DFT results

We ran DFT (r2SCAN) on Sr-gehlenite (Al₂Sr₂SiO₇) (space group Cmm2, #35) and found that its ε∞ (r2SCAN) is 2.80.
When tetragonal AlCuGeS₄ (space group I4̄, #82) is calculated with DFT (r2SCAN), the ε∞ (r2SCAN) is 5.94.